compound, case, functional, "ΔEf per adsorbate at 0.9 nm^-2 vs. H2O(g) and H2(g), mean [eV]", "ΔEf per adsorbate at 3.4 nm^-2 vs. H2O(g) and H2(g), mean [eV]", "ΔEf per adsorbate at 6.9 nm^-2 vs. H2O(g) and H2(g), mean [eV]", "ΔEf per adsorbate at 10.3 nm^-2 vs. H2O(g) and H2(g), mean [eV]", "ΔEf per adsorbate at 12.0 nm^-2 vs. H2O(g) and H2(g), mean [eV]", "ΔEf per adsorbate at 13.8 nm^-2 vs. H2O(g) and H2(g), mean [eV]"
OH/Rh(100), in-plane cell area 1.16 nm², r2SCAN+rVV10//rev-vdW-DF2, -0.45, -0.70, -0.69, -0.47, -0.39, -0.33